| formula | system | method | remark | bond length Cl-Si [Å] | height above the adsorbate-free surface's top heavy atom [Å] |
|---|---|---|---|---|---|
| OH-terminated amorphous SiO₂ (4.1 OH nm⁻²) | Cl atom (in Cl3Si2; bonded to Si; one of 3 alike) of the adsorbed product of the step O-H* + (O)2Si(SiCl3)Cl* → (O)3Si(SiCl3)* + HCl (earlier: Si2Cl6 binds at O-H and loses Cl as HCl, then the grafted group loses Cl as HCl to another O-H; SiCl3 = trichlorosilyl), at a coverage of 0.69/nm² | r2SCAN+rVV10 | one small patch, and a learned potential made the glass; the surface is metastable, as it has a lower form; the product may have lower forms | 2.04 | 2.9 |